{"formula": "bare Si0.5Ge0.5(100), with buckled dimers (p(2×2))", "case": "recoil ejection of Ge from the surface, kick along the outward normal to the Ge atom, which has 2 Ge-Ge and 1 Ge-Si bonds to the surface and is outermost, 1.22 nm² cell at 0 K", "xc": "r2SCAN molecular dynamics", "remark": "not checked against measurements", "recoil energy threshold [eV]": 7.32, "Eth(recoil)/E_removal(frozen atoms)": 1.34}
{"formula": "reaction Sc(N(CH3)2)2* → Sc(N(CH3)2)* + N(CH3)2* on Al/Sc-terminated Al3Sc(111)", "xc": "optB88-vdW//rev-vdW-DF2", "remark": "the same calculation in rev-vdW-DF2 missed its lab check", "energy barrier for the surface reaction from the adsorbed initial state [eV]": 1.03}
{"formula": "amorphous In-Ga mixed oxide with a molar In-to-Ga ratio of 3:1", "case": "O atom (bonded to 3 In; 3.33 Å from the defect) at an O vacancy holding one H (charge +1; as H on metal; the missing O was bonded to 3 In and 1 Ga; nearest metals Ga at 1.7 Å, In at 2.2 Å, In at 2.5 Å, Ga at 3.3 Å and In at 3.4 Å)", "xc": "r2SCAN", "remark": "not checked against measurements; a learned potential made the glass; without the cell's charged background, about 0.2 eV higher per unit of positive charge; with the core hole its sign may differ", "O 1s XPS binding energy shift (initial-state approximation) referenced to the mean of all O sites in the defect-free film [eV]": -0.24, "O 1s binding energy shift without final-state effects, relative to the same atom in the absence of the defect [eV]": 0.01}
{"formula": "NH2N adsorbed on Hf/N-terminated HfN(100)", "xc": "RPBE//rev-vdW-DF2", "remark": "the same calculation in rev-vdW-DF2 missed its lab check", "E_form using NH3 gas and H2 gas as references [eV]": 1.78}
{"formula": "antipolar orthorhombic (Pbca) ZrO2 doped with 6.25 cat.% Ti", "case": "in-plane cell vectors of the polar phase's (001) plane scaled by -3% biaxial strain, own orientation of lowest energy, one special quasi-random Zr30Ti2O64 cell", "xc": "r2SCAN", "remark": "not checked against measurements", "shortest pseudocubic lattice parameter [Å]": 4.901, "bpc (apc ≤ bpc ≤ cpc) [Å]": 5.129, "largest pseudocubic lattice parameter [Å]": 5.287}
{"formula": "initially clean GaAs(110) with 8.9 adsorbed HF molecules per nm²", "case": "in-plane supercell area: 1.35 nm2", "xc": "r2SCAN+rVV10", "remark": "from a provisional projection", "back-bond strength as mean ICOHP before modification, Ga–As bonds that stay intact at surface Ga bonding to 1 added F [eV]": -5.45, "post-modification mean ICOHP of surviving back bonds to As at surface Ga bonded to 1 added F [eV]": -5.22}
{"formula": "PSG with a cation fraction P/(P + Si) of 1/9 (model Si32P4O74)", "case": "reaction Si-O + HCl → Si-Cl + H-O of one molecule with one Si-O bond, a single 1.63 Å bond, picked for its low product energy, between the attacked Si (bound to 4 O) and the leaving O (bound to 2 Si, bond angle 137°)", "xc": "PBE0-D3(BJ) on r2SCAN+rVV10 geometries", "remark": "barely checked against measurements; the glass is a bond-switching model; probably about 0.2 eV too low, to judge by coupled cluster on molecules; the starting state may be no true minimum", "transition-state energy above the molecule's lowest state beside the bond [eV]": 2.62}
{"formula": "pair of neutral He and Ir atoms in vacuum", "case": "different orbitals for different spins, lowest state found", "xc": "scalar-relativistic r2SCAN", "net number of unpaired electrons at 2.6 Å": 3, "net number of unpaired electrons at 2.8 Å": 3}
{"formula": "amorphous In-Ga-Zn oxide (In:Ga:Zn = 10:1:1)", "case": "O atom (bonded to 3 In and 1 Zn; 3.85 Å from the defect) at an O vacancy holding one H (charge -1; as H on metal; the missing O was bonded to 4 In; nearest metals In at 1.7 Å, In at 1.9 Å, In at 2.2 Å, In at 3.1 Å and In at 3.7 Å)", "xc": "HSE06 on r2SCAN geometries", "remark": "such values missed their lab check; a learned potential made the glass; it may ionize in a larger cell; metals trap two of the electrons, and in HSE06 such forms are almost never as stable as charge +1", "¹⁷O QCC (C_Q) [MHz]": -3.05}
{"formula": "amorphous In-Zn mixed oxide with a molar In-to-Zn ratio of 1:3", "case": "O atom (bonded to 2 In and 2 Zn; 3.13 Å from the defect) at interstitial H (charge +1; as a hydroxyl; nearest metals Zn at 2.5 Å, Zn at 2.5 Å, Zn at 2.5 Å, Zn at 2.6 Å and Zn at 2.7 Å)", "xc": "HSE06 on r2SCAN geometries", "remark": "such values missed their lab check; a learned potential made the glass", "¹⁷O QCC (C_Q) [MHz]": -2.02}
{"formula": "elemental rhodium", "sg": "Fm-3m, no. 225", "case": "suspended (111)-oriented film, 1.1 nm in thickness,, slab of 5 atomic layers, ordered O adlayer (8 atoms/nm²) on the top surface, 300 K, transport along [10-1]", "xc": "PBEsol on rescaled r2SCAN geometries", "remark": "not checked against measurements; functionals differ widely on its moments", "ballistic electrical conductance per unit transverse length [G₀/nm]": 21.9, "ballistic electrical conductance divided by cross-section area [×10¹⁵ S/m²]": 1.56, "ballistic conductance per unit area normalised by its bulk value": 0.669, "fraction of bulk conductivity at the same constant scattering time": 0.447, "ballistic conductance relative to the clean film along the same crystal direction": 0.815}
{"formula": "rupture of the silicon–carbon bond of the low-k organosilicate model compound SiF3-CH3 by the HF2⁻ anion in an aqueous medium", "case": "4 extra explicit H2O, [etchant] = 1 M, associative pathway", "xc": "B3LYP-D4/C-PCM", "remark": "this method missed its lab check", "free-energy increase ΔG at 25 °C between the two states identified by ωB97M-V as setting the barrier [kJ mol⁻¹]": 133.5}